Calculated properties

rhombohedral TaLaBa₂O₆ [R3̄], -1.2% equibiaxial strain in (101̄0) / B1WC / theoretical direct band gap 5.098 eV
orthorhombic AlBa₂Si₃ [Imm2] / PET-OMat-S (machine-learned potential) / GH 31.86 GPa / E_VRH 77.65 GPa / Poisson's ratio from the Hill-averaged bulk and shear moduli 0.219 / longitudinal wave speed cL in a polycrystal 4.684 km/s / polycrystalline transverse sound velocity 2.811 km/s / Debye temperature derived from elastic moduli 310.6 K
rhombohedral Ag₄BaSb₂ [R3̄m], cell parameters taken from SrAg₄Sb₂ / r2SCAN meta-GGA / lowest zone-centre optic mode frequency (negative when imaginary) 40.15 cm-1
monoclinic GaInAs₂ [Cm], -0.75% equibiaxial strain in (001) / r2SCAN meta-GGA (remark: without LO-TO splitting) / highest phonon wavenumber at q = 0 (without LO–TO splitting) 251 cm-1
trigonal Be₂MgP₂ [P3̄m1] / PET-OMAD-S (machine-learned potential) / GH 69.73 GPa / E_VRH 166.2 GPa / C11 196.2 GPa / C12 49.96 GPa / C13 27.52 GPa / C33 207.6 GPa
monoclinic Ga₂ZnS₄ [C2/m] / DFT-LDA / theoretical band gap Eg 0.63 eV
rhombohedral AlIn₄N₄Sb [R3m] / DFT (PBEsol) / lowest zone-centre optic mode frequency (negative when imaginary) 17.35 cm-1
InBN2 [P-4m2], +1.5% uniaxial strain along [001] / DD-RSH-CAM / theoretical direct band gap 1.804 eV
tetragonal BiGa₂As [P4̄m2] / AM05 / atomic volume 27.2 Å^3/atom
trigonal TaSnAsO₆ [P312] / r2SCAN meta-GGA / calculated density 7.344 g/cm3 / ⟨dNN⟩ 2.016 angstrom / unit-cell edge length a 5.243 angstrom / c-axis lattice parameter 4.469 angstrom / ⟨dNN⟩ (Ta site, 6-fold coordination) 1.989 angstrom
orthorhombic Ni₃PtGe₂Si₂ [Amm2] / SevenNet-0 (machine-learned potential) / atomic volume 13.3 Å^3/atom
rhombohedral BiLiSSe [R3m] / r2SCAN meta-GGA / heat of formation -0.84 eV per atom
monoclinic SrH₂PbO₂BrCl [Cm] / DD-r2SCANH / theoretical direct band gap 5.669 eV
orthorhombic InCuSrS₃ [Cmcm] / DFT (PBEsol) / GH 19.61 GPa / E_VRH 52.99 GPa / Poisson's ratio from the Hill-averaged bulk and shear moduli 0.351 / longitudinal wave speed cL in a polycrystal 4.146 km/s / polycrystalline transverse sound velocity 1.985 km/s
tetragonal Al₄Ta₂Sc [I4/mmm] / HSE06 hybrid DFT / theoretical band gap Eg 0.00 eV
orthorhombic Ta₂TiGe₆ [C222] / HSE03 / theoretical band gap Eg 0.00 eV
tetragonal ZnAgCuGeS₄ [I4̄] / rSCAN (remark: doubtful: it includes the strain energy of another functional's geometry) / heat of formation -0.52 eV per atom
tetragonal Ta₂Si [I4/mcm], -1.2% equibiaxial strain in (110) / r2SCAN meta-GGA / atomic volume 15.8 Å^3/atom
CaAg4P2 [Cmmm], at 2.5 GPa / HSE06 hybrid DFT / N(E) within ~0.2 eV of EF 0.186 states/eV per atom
hexagonal AgZrIn [P6₃/mmc] / PET-MAD-S 1.6 (machine-learned potential) / bulk elastic modulus 93 GPa
cubic TiSrF₆ [Fm3̄m] / DFT (PBEsol) / bulk elastic modulus 54 GPa
PtS [P42/m], -4.5% uniaxial strain along [110], other dimensions held / r2SCAN meta-GGA / lowest zone-centre optic mode frequency (negative when imaginary) 81.44 cm-1
hexagonal SnInTi₆ [P6̄m2], cell parameters taken from Ti₆InGe / HISS / N(E) within ~0.2 eV of EF 0.459 states/eV per atom
monoclinic AsSeCl [P2₁/m] / rVV10 / electron effective mass m* 0.28 mₑ
rhombohedral HgCdSSe [R3m] / r2SCANh / theoretical direct band gap 0.616 eV
monoclinic Al₂Sr₃As₃P [C2], uniaxial [100] strain of -2.4% / HSE06 hybrid DFT / unit-cell edge length a 13.17 angstrom / lattice parameter b 10.43 angstrom / c-axis lattice parameter 6.856 angstrom / calculated density 4.041 g/cm3 / ⟨dNN⟩ 2.637 angstrom / minimum distance from As to its nearest neighbors 2.465 angstrom
InCl [Cmcm] / DD-RSH-CAM / theoretical direct band gap 2.089 eV
PdNb2S4Te2 [C2/m] / MGGAC / theoretical band gap Eg 0.00 eV
triclinic SnZnCu₂S₃Se [P1], uniaxial [010] strain of +1% / r2SCAN meta-GGA (remark: without LO-TO splitting) / highest phonon wavenumber at q = 0 (without LO–TO splitting) 332 cm-1
rhombohedral Hg₆CdSe₅Te₂ [R3m] / SevenNet-l3i5 (machine-learned potential) / atomic volume 32.5 Å^3/atom
trigonal HgCd₅S₄Te₂ [P3m1] / HSE06 hybrid DFT / heat of formation -0.56 eV per atom
tetragonal ZnSr₃N₂O [P4/mmm] / PET-OMAD-S (machine-learned potential) (remark: without LO-TO splitting) / highest phonon wavenumber at q = 0 (without LO–TO splitting) 671 cm-1